- Pca2_1 HfO2 (011) slab in vacuum (8 cation layers), c as the polar axis, biaxial strain of -3%, OH⁻/H⁺ adsorbed on the positive/negative polar surfaces, 1 each per 35 Å²: one-shot HSE06 on r²SCAN+rVV10 orbitals and geometries (remark: not checked against measurements; it may have no barrier to the lower form; sensitive to the arrangement of H; only metastable) ionization potential change ΔI compared with the bare slab (bulk valence band top to vacuum level, both faces averaged) -0.51 eV
- a free-standing (111) film of 5 cation layers cut from polar orthorhombic (Pca21) Hf0.5Zr0.5O2, polar axis c, Hf and Zr in alternate planes, with 6 H2O taken up on each face per 45 Å² cell: one-shot HSE06 on r²SCAN+rVV10 orbitals and geometries (remark: not checked against measurements; some molecules are loosely bound and turn easily; sensitive to the arrangement of H) ionization potential change ΔI compared with the bare slab (bulk valence band top to vacuum level, both faces averaged) -0.89 eV
- a free-standing (111) film of 5 cation layers cut from monoclinic (P21/c) ZrO2, with 1 H2O taken up on each face per 49 Å² cell: one-shot HSE06 on r²SCAN+rVV10 orbitals and geometries (remark: not checked against measurements; sensitive to the arrangement of H) ionization potential change ΔI compared with the bare slab (bulk valence band top to vacuum level, both faces averaged) -0.15 eV